First-principles data

At the PBE0-D3(BJ)//ωB97X-D3(BJ) level, gaseous Re(SiClF2)Cl4 (remark: the singlet is spin-contaminated, so the true gap may be twice this; strong spin-orbit coupling is left out) shows a singlet–triplet splitting E(S) − E(T) of 26.7 kJ mol⁻¹.